Simulation summary

Within r²SCAN+rVV10, CoTaTe2 (space group P3m1, #156) is found to have an average phonon frequency of the Co atoms of 242 1/cm, an average phonon frequency of the Ta atoms of 139 1/cm and an average phonon frequency of the Te atoms of 128 1/cm.